| formula | space group | functional | formation energy from the elements [eV per atom] | measured |
|---|---|---|---|---|
| hexagonal GeHf2P | P6_3/mmc, No. 194 | r²SCAN | -1.04 | - |
| hexagonal RbNaO (rubidium sodium oxide) | P6_3/mmc, No. 194 | r2SCAN+rVV10 | -1.20 | - |
| cubic B6Mg4O13 | I-43m, No. 217 | r²SCAN | -2.78 | - |
| triclinic Pr4Sc5Rh7O24 (praseodymium scandium rhodium oxide) | P-1, No. 2 | r²SCAN | -2.49 | - |
| NaBeSi | P4/nmm | r²SCAN | 0.13 | - |
| PtAlO2 | P63/mmc | r²SCAN | -2.20 | - |
| rhombohedral Na2Au3Be intermetallic | R-3m, No. 166 | r²SCAN | -0.28 | - |
| AcTeBr | P4/nmm | r²SCAN | -2.14 | - |
| orthorhombic LiPd3H2 (lithium palladium hydride) | Cmmm, No. 65 | r²SCAN | -0.28 | - |
| orthorhombic GeHg2O4 | Fddd, No. 70 | r2SCAN+rVV10 | -1.05 | - |
| tetragonal CsRh2Sb2 (cesium rhodium antimonide) | I4/mmm, No. 139 | r2SCAN+rVV10 | -0.57 | - |
| CaHgOBr2 | P21/c | r²SCAN | -1.62 | - |
| monoclinic O2Te | P2_1/c, No. 14 | r2SCAN+D4 | -1.05 | O2Te (P41212): formation enthalpy = -322.6 kJ/mol (298 K) |
| rhombohedral GaSSi | R-3m, No. 166 | r2SCAN+rVV10 | -0.49 | - |
| monoclinic H2O4Pb3 | C2/c, No. 15 | r2SCAN+rVV10 | -1.19 | - |
| hexagonal Li2PtF (lithium platinum fluoride) | P6_3/mmc, No. 194 | r2SCAN+rVV10 | -1.85 | - |
| cubic PdInSb (palladium indium antimonide) | F-43m, No. 216 | r2SCAN+rVV10 | -0.40 | - |
| tetragonal Cd3I2Te2 | P-4m2, No. 115 | r2SCAN+rVV10 | -0.58 | - |
| SrPtH3 | Pm-3m | GGA-PBEsol | -0.63 | - |
| triclinic CdSn2F6 (cadmium tin fluoride) | P1, No. 1 | r²SCAN | -2.43 | - |
| rhombohedral LiNbCl6 (lithium niobium chloride) | R-3, No. 148 | r2SCAN+D4 | -1.68 | - |
| LaAl2Ge2 | P-3m1 | r²SCAN | -0.55 | - |
| Cd5Zr2S4Cl10 | P2 | r2SCAN+rVV10 | -1.51 | - |
| rhombohedral Zr2Te3 (zirconium telluride) | R3m, No. 160 | r2SCAN+D4 | -0.99 | - |
| cubic ordered K0.5Na0.5H | Fd-3m, No. 227 | r2SCAN+rVV10 | -0.27 | - |
| trigonal AsInOSr | P3m1, No. 156 | r²SCAN | -1.65 | - |
| trigonal BeAs9 (beryllium arsenide) | P3m1, No. 156 | r²SCAN | 0.03 | - |
| orthorhombic Er2PdSn6 intermetallic | Cmmm, No. 65 | r²SCAN | -0.52 | - |
| monoclinic BaBeAlI7 (barium beryllium aluminum iodide) | P2_1, No. 4 | r2SCAN+rVV10 | -1.06 | - |
| rhombohedral SrCaP (strontium calcium phosphide) | R3m, No. 160 | GGA-PBEsol | -0.86 | - |
| orthorhombic GeS | Pnma, No. 62 | r²SCAN | -0.26 | formation enthalpy = -69 kJ/mol, or -0.358 eV/atom (orthorhombic) |
| rhombohedral Ti2W4Tc intermetallic | R-3m, No. 166 | r²SCAN | -0.20 | - |